Calculated properties

Formula  Space group  Method  Result  experiment
Ca5RhSm2(100) surface  #12  DFT-r2SCAN  E_surf 0.5 J/m^2  -
MgS  #136  DFT-r2SCAN  density 1.99 g/cm3; formation energy with respect to competing phases 49 meV per atom; cohesion energy 3.95 eV per atom  MgS (Fm-3m): cohesive energy = 739 kJ/mol (heats of formation); MgS (cubic, Fm-3m): density = 2.68 g/cm³ (theoretical density)